Calculated properties

| Compound | Symmetry | Case | Functional | Remark | Result | observed |
|---|---|---|---|---|---|---|
| AlBN₂ | Amm2 | at 2 GPa | r²SCAN0 | - | theoretical Eg 4.45 eV | - |
| Zr2Ta5C7 | C2/m | -1.6% uniaxial strain along [001] | GGA-PBEsol | - | theoretical Eg 0.00 eV | - |
| Pb₂GeSn | P3m1 | - | PET-MAD-S 1.6 (machine-learned potential) | - | E_f 0.18 eV atom⁻¹ | - |
| Cs₂FBr | P4/mbm | - | vdW-DF-C09 | - | mean atomic volume 32.3 Å^3/atom | - |
| TaNb3N4 | P-6m2 | - | GGA-PBE | - | E_f -1.17 eV atom⁻¹ | - |
| BaNi₂GeSn | I4mm | - | PET-OMat-S (machine-learned potential) | - | lowest zone-center optical phonon frequency (negative if imaginary) -50.52 cm⁻¹ | - |
| In₇Te₁₀ | R32 | +2.4% biaxial strain in the (11-20) plane, other dimensions held | GGA-PBEsol | - | mean nearest-neighbour distance 2.789 Å; shortest In–neighbor distance in the first coordination shell 2.745 Å; longest In bond length in the first coordination shell 2.870 Å | - |
| fluorite-type silica | - | - | BKS (force field) | - | energy per atom referenced to the P213 structure 741.5 meV per atom | - |
| PbSc₂ZrO₆ | R32 | - | MACE-MPA-0 (machine-learned potential) | - | lowest zone-center optical phonon frequency (negative if imaginary) -253.8 cm⁻¹ | - |
| Pt3S2Se4 | C2/m | -0.8% biaxial strain in the (001) plane | PBE0 | - | theoretical Eg 0.62 eV | - |
| Mn2STe | Pm | +0.75% uniaxial strain along [100] | GGA-PBEsol | doubtful: the gap is so narrow that the bands may be inverted | harmonic mean of the directional hole effective masses 0.502 m0 | - |
| TaCrSiC | P3̄m1 | at 15 GPa | GGA-PBEsol | - | theoretical Eg 0.00 eV | - |
| CoNiAl₂ | P2/m | - | MACE-MPA-0 (machine-learned potential) | - | G_Hill 58.51 GPa; VRH Young's modulus 154.7 GPa; isotropic Poisson ratio (VRH) 0.322; polycrystalline longitudinal elastic wave velocity vl 6.207 km/s; speed of sound (shear waves, polycrystal) 3.178 km/s; Debye temperature (elastic) 459.2 K | - |
| In3GaSb4 | P3m1 | +3% biaxial strain in the (0001) plane | GGA-PBEsol | - | a-axis length 4.663 Å; lattice parameter c 14.71 Å; ρ 5.402 g cm⁻³; mean nearest-neighbour distance 2.792 Å; shortest In–neighbor distance in the first coordination shell 2.833 Å; longest In bond length in the first coordination shell 2.846 Å | - |
| CuGaO₂ (copper gallium oxide) | Cmmm | started as Cmmm (form 1) | r²SCAN+D3(BJ) | - | net spin moment 0.02 μB per atom | - |
| BaSrMnWO₆ | F4̄3m | at 12 GPa | SevenNet-0 (machine-learned potential) | - | mean atomic volume 13.0 Å^3/atom | - |
| Ge₅Sn | I4̄m2 | -0.75% uniaxial strain along [001] | GGA-PBEsol | - | a-axis length 4.128 Å; lattice parameter c 17.39 Å; ρ 5.398 g cm⁻³; mean nearest-neighbour distance 2.503 Å; shortest Sn–neighbor distance in the first coordination shell 2.602 Å; longest Sn bond length in the first coordination shell 2.602 Å | - |
| Si₃Ge₂Sn | P3m1 | +2.4% biaxial strain in the (10-10) plane | GGA-PBEsol | - | mean atomic volume 23.8 Å^3/atom | - |
| InSbTe3 | C2/m | on the lattice of BiSbTe3 | r²SCAN+D3(BJ)-ATM | - | DOS within ~0.2 eV of EF 0.474 states/eV per atom | - |
| W₄Hf₃Si₅ | Cm | - | PET-MAD-S 1.6 (machine-learned potential) | - | lowest zone-center optical phonon frequency (negative if imaginary) 72.08 cm⁻¹ | - |
| PdAl | R3̄m | - | AM05 | - | mean atomic volume 14.4 Å^3/atom | - |
| Ta₃Ni₃Ge₂Si | P6̄ | - | MACE-MPA-0 (machine-learned potential) | - | single-crystal elastic constant C44 134.7 GPa | - |
| BaSrHf₂O₆ | P4/mmm | - | PBE0@PBE | - | theoretical Eg 6.14 eV | - |
| HfTiO4 | P2/c | +1% uniaxial strain along [001] | GGA-PBE | - | longest Ti bond length in the first coordination shell 2.092 Å; average strain perpendicular to the loading direction -0.275 % | - |
| In₂Al₂PSb₃ | Pmm2 | - | GGA-PBE | - | theoretical Eg^dir 0.280 eV | - |
| MgHg₃O₄ | Pm | - | GGA-PBEsol | without LO-TO splitting | maximum zone-center phonon frequency (no LO-TO splitting) 523 cm⁻¹ | - |
| KCd4P3 | R-3m | +1.5% biaxial strain in the (0001) plane | GGA-PBEsol | - | lattice strain Δd/d0 of the (0001) planes -1.333 % | - |
| TiSn₃S₆Se₂ | Cm | - | MACE-MPA-0 (machine-learned potential) | - | E_f -0.57 eV atom⁻¹ | - |
| BaPb₃ | Pm3̄m | - | WC | - | DOS within ~0.4 eV of EF 0.451 states/eV per atom | - |
| LiAuF₆ (lithium hexafluoroaurate) | R3̄ | +1.6% biaxial strain in the (0001) plane, other dimensions held | SevenNet-0 (machine-learned potential) | - | lowest zone-center optical phonon frequency (negative if imaginary) 79.93 cm⁻¹ | - |
| matlockite-type bismuth oxychloride | - | at 2 GPa | HSE06@PBE | doubtful: the step to a band edge, which was taken from another method's bands, may not hold here | theoretical Eg 3.66 eV | BiOCl (P4/nmm) at ambient pressure: band gap 3.2 eV (approximate value) |
| BaMgTi₂O₆ | Amm2 | - | GGA-PBE | - | lowest zone-center optical phonon frequency (negative if imaginary) -68.86 cm⁻¹; orientationally averaged electronic relative permittivity εr,∞ 4.997; n∞ (orientational average) 2.235 | - |